Ti2TaC2 (C2/c)
functional: LDA
total magnetic moment per atom: 0.0 μB/atom